1. Mn3Pd3SiGe2 in P-62m: LDA (remark: doubtful: the cell and its end members may not have kept one structure) ΔH_mix relative to MnPdGe (P-62m) and MnPdSi (P-62m) -11.55 meV per atom